Computed values

The (100) face of Au2Ag2SnBi in I4mm (film thickness 6.2 Å) was studied in LDA, where its calculated energy band gap equals 0.0 eV.
The neutral point defect O_i in AgCu6In in P-6m2 (supercell size: 24 atoms) was studied in HSE06, where its density of states within about 0.4 eV of the Fermi energy equals 0.204 states/eV per atom.
The neutral point defect Vac_Hf in VHfTaC3 in P3m1 (supercell size: 24 atoms) was studied in HSE06, where its density of states within about 0.4 eV of the Fermi energy equals 0.265 states/eV per atom.
Within rMS-RPBEl, the point defect I_S (site 2 of 3) in As2S5 (arsenic pentasulfide) in C2/c (1/20 substitution) is found to have a calculated largest eigenvalue gap in the neighborhood of the Fermi level of 1.210 eV and a calculated highest occupied to lowest unoccupied eigenvalue gap of 0.146 eV. Experiment gives undoped As2S5 (amorphous) an optical gap of 2.2 eV (optical absorption edge).
The point defect S_B (6-fold site) in Ru2B3 in P63/mmc (1/24 substitution) was studied in r²SCAN+SOC (remark: doubtful: it includes the strain energy of another functional's geometry), where its substitution energy E_sub equals 2.5 eV.
Within rev-vdW-DF2, the point defect Bi_Te (site 3 of 4) in TaMo3S4Te4 in Pm (1/8 substitution) (remark: doubtful: it includes the strain energy of another functional's geometry) is found to have a substitution energy E_sub of 1.1 eV.
The (110) surface of SrCaAg in C2/m (12.1 Å film) was studied in LDA, where its WF equals 1.6 eV.
The neutral point defect B_i in TiAg2Cu3Al4 in Cm (30-atom supercell, referenced to the pure elements) was studied in WC (remark: doubtful: it includes the strain energy of another functional's geometry), where its E_f equals 1.0 eV.
Within HSE06, Se substituting for S in ZrPS in C2/m (1 in 10) is found to have a density of states within about 0.4 eV of the Fermi energy of 0.120 states/eV per atom.
The (010) face of Zn4SSe3 in Cm (film thickness 7.9 Å) was studied in SevenNet-0 (machine-learned potential), where its γ_surf equals 0.3 J/m2.
A (110)-cut slab of Mg3Ir2Ag (slab thickness of about 11 Å, indexed in the ordered cell, Ag atoms nearest the surface replaced with Cu) was studied in HISS, where its WF equals 4.3 eV.
Within HSE06, the (11-20) surface of Ti4C2PSe in P-6m2 (4.8 Å film) (remark: doubtful: it includes the strain energy of another functional's geometry) is found to have a γ_surf of 2.3 J/m2.
YLuF6 in Fm-3m was studied in rSCAN, where its volume equals 20 Å³/atom.
Within MACE-MPA-0 (machine-learned potential), the point defect Cu_Ni (site 4 of 4) in TiMoNi4Si9 in Cm (1/12 substitution) is found to have a substitution energy E_sub of 1.8 eV.
The (001) surface of low-temperature orthorhombic NaCN in Pmmn (4.9 Å film) was studied in HISS, where its ionisation energy equals 8.8 eV.
Within mTASK, the point defect Ge_W (site 2 of 2) in monoclinic tungsten trioxide in P21/c (1/8 substitution) is found to have a net spin magnetisation per cell of 2 Bohr magnetons and a largest local spin magnetic moment μ_spin of 0.760 Bohr magnetons.
Ta4TiPt3 in Cmmm was studied in MACE-MPA-0 (machine-learned potential) (remark: doubtful: it relaxed to a cell whose proportions differ from the given one's by over 8%), where its formation energy from the elements equals -0.5 eV/atom.
Within HSE06, the point defect In_Ge in Mg3Ge2 in P43212 (1/16 substitution) (remark: doubtful: it includes the strain energy of another functional's geometry) is found to have a substitution energy E_sub of 0.2 eV.
Within WC, the neutral point defect V_Pd in LaPdBi2 in C2/m (supercell size: 32 atoms) is found to have a density of states within about 0.4 eV of the Fermi energy of 0.562 states/eV per atom.
A (110) film of MnAu8Cu2 (about 8 Å thick (on the ordered crystal's own axes), with Hg for the outermost Au) was studied in BEEF-vdW (remark: doubtful), where its spin polarization P close to the Fermi level equals 0.05 %.
Within LDA, a (0001)-cut slab of Fe (iron) (~8 Å thick, outermost Fe replaced by Ni) is found to have a net magnetization of 1.4 μ_B/atom.
Within PBEsol, a (010) film of Ba5ZnIn2 (about 7 Å thick (on the ordered crystal's own axes), with La for the outermost Ba) is found to have a mean NN distance of 3.268 angstrom, a vertical height h between the lowest and highest atoms of 5.354 angstrom and a nearest-neighbour distance from a substitution site to the rest of the slab of 3.056 angstrom.
Within PBEsol+SOC, K2IrBr6 (potassium hexabromoiridate(IV)) in C2/m is found to have a density of states within about 0.2 eV of the Fermi energy of 0.523 states/eV per atom and a largest local spin magnetic moment μ_spin of 0.024 Bohr magnetons.
Within rev-vdW-DF2, the (001) face of Ti2NbSi6 in C222 (film thickness 13.1 Å) is found to have a WF of 4.0 eV.
Within PET-OMat-S (machine-learned potential), a neutral Ca interstitial in Ca8PdAu5 in I-4 (28-atom cell, from the pure elements) is found to have an E_f of 1.1 eV.
Within LDA, the (100) face of Ru4NiSi5 in C2/m (film thickness 17.6 Å) (remark: doubtful: it includes the strain energy of another functional's geometry) is found to have a γ_surf of 2.0 J/m2.
Within r2SCAN, a neutral Zn-on-Ir antisite in Ir2AuZn3 in Cmmm (24-atom cell, from the pure elements) is found to have an E_f of 0.5 eV.
The point defect I_Te in Sb2Se2Te in R-3m (1/7 substitution) was studied in optB88-vdW, where its calculated largest eigenvalue gap in the neighborhood of the Fermi level equals 0.381 eV and its calculated highest occupied to lowest unoccupied eigenvalue gap equals 0.000 eV.
Within HSE06, the point defect Sb_Te (site 3 of 5) in triclinic iridium ditelluride (1/30 substitution) is found to have a density of states within about 0.4 eV of the Fermi energy of 0.331 states/eV per atom.
Within r²SCAN+SOC, the (110) surface of W5Mo in P4/mmm (8.9 Å film) is found to have a WF of 4.9 eV.
In substituting for Sn in IrSnSe in P21/c (1 in 12) was studied in r2SCAN, where its unit-cell edge length a equals 6.435 angstrom, its unit-cell parameter b equals 6.387 angstrom, its cell parameter along the c axis equals 6.462 angstrom, its ⟨dNN⟩ (dopant site, 4-fold coordination) equals 2.737 angstrom and its per-atom volume change ΔV/V0 equals 0.102 %.
The neutral point defect V_Pt (site 1 of 4) in Nb2Pt9Al in P4/mmm (24-atom supercell, referenced to the pure elements) was studied in r2SCAN, where its E_f equals 1.4 eV.